Simulation summary

According to DD-PBE0 on HSE06 geometries, the fluorine-carbon pair (F_i–C_i) in 4H-silicon carbide (4H polytype, charge -2, spin 1/2, about Cs symmetry, nucleus: Si with 5 C at 1.90 to 1.93 Å, 1.93 Å from the atom with the most spin) (remark: the isotropic part lacks core polarization) has an isotropic hyperfine constant a(²⁹Si) of 44.4 MHz and a ²⁹Si dipolar hyperfine coupling T (A∥ = a_iso + 2T) of -3.21 MHz.